Computed values

Zn-O bond cleavage in Zn(OH)(H2O)2-OZn(OH)(H2O)2 (a cluster model for In, Ga, Zn or Sn oxides such as IGZO or ITO) by aqueous HCl, route starting with metal binding of the new group, in 1 M pre-associated etchant with 3 extra explicit solvent waters by ωB97M-V/SMD//B3LYP-D4 (remark: this method missed its lab check; includes the metal's uptake of water; the metal may hold too few waters; forms with a further bridge, which can be much lower, were left out) => TS2 electronic energy (Zn-O bond breaks, vs. free reactants) -126.0 kJ mol⁻¹
aqueous cleavage of the Si-Si bond of Si(OH)-Si at a corner of a ten-atom cage cut from silicon and capped with H, as on a (111) face (a cluster model of silicon) by F⁻ with NH4⁺, 3 additional explicit water molecules, 1 M preassociated etchant, associative pathway by ωB97M-V/SMD//B3LYP-D4 (remark: this method missed its lab check; no saddle was found, so a constrained structure stands in for it) => ΔEel(TS2, Si–Si cleavage) vs. separated reactants -5.3 kJ mol⁻¹
aqueous-phase oxidation of the germanium–silicon bond in GeH(OH)2-SiH3 (a model cluster for SiGe) using H2O2 as the oxidant along with HF, +3 explicit H2O, [preassociated etchant] = 1 M, stepwise oxidation by ωB97M-V/SMD//B3LYP-D4 (remark: this method missed its lab check; no saddle was found, so a constrained structure stands in for it) => ΔEel(TS2, Si–O formation) vs. separated reactants -53.8 kJ mol⁻¹, electronic energy of the fourth saddle point (Si–F dissociation step) relative to the separated-reactant asymptote -32.7 kJ mol⁻¹
Ge–Ge bond scission by NH2O⁻ in water for the germanium model cluster Ge(GeH3)2(OH)–GeH3, 3 additional explicit H₂O, etchant at 1 mol L⁻¹, associative reaction path by ωB97M-V/SMD//B3LYP-D4 (remark: this method missed its lab check; no saddle was found, so a constrained structure stands in for it) => ΔEel(TS2, Ge–Ge cleavage) vs. separated reactants -4.4 kJ mol⁻¹
oxidation of the Si–C bond in low-k OSG (modeled as a Si(OSiH3)2(OH)-CH3 cluster) by H2O2 in water, 1 M etchant, +3 explicit H2O, multi-step oxidation by ωB97M-V/SMD//B3LYP-D4 (remark: this method missed its lab check; probably too high, as this functional overestimates saddles with a long O-O bond) => relative electronic energy of TS2 (C-O forming, Si-C breaking, O-O breaking, H transfer) vs. separated reactants 104.8 kJ mol⁻¹
the aqueous oxidation of the Ge-Si bond of Ge(OH)2F-SiH3 (a cluster model of SiGe) by HO2⁻, 3 further explicit waters, etchant at 1 mol/L, multistep oxidation by ωB97M-V/SMD//B3LYP-D4 (remark: this method missed its lab check) => electronic energy of the second transition state relative to the separated reactants (Si-O forms and Ge-O breaks) -57.2 kJ/mol, electronic energy of the third transition state relative to the separated reactants (Ge-O forms, Ge-Si breaks, O-O breaks and H transfer) -58.0 kJ/mol
the aqueous cleavage of the Si-O bond of Si(CH3)2(OH)-OSi(OH)3 (a cluster model of a low-k organosilicate) by HF2⁻, 3 further explicit waters, etchant at 1 mol/L, associative path by ωB97M-V/SMD//B3LYP-D4 (remark: this method missed its lab check; no saddle was found, so a constrained structure stands in for it) => ΔE(TS2, Si–O cleavage + H transfer) vs. separated reactants -13.3 kJ mol⁻¹
aqueous Si(SiH3)3–Cl + F⁻ reaction (Si–Cl scission, cluster model of Si after halogen etching), 3 additional explicit H₂O, etchant at 1 mol L⁻¹, associative reaction path by ωB97M-V/SMD//B3LYP-D4 (remark: this method missed its lab check; no saddle was found, so a constrained structure stands in for it) => TS2 electronic energy (Si-Cl bond breaks, vs. free reactants) -93.3 kJ mol⁻¹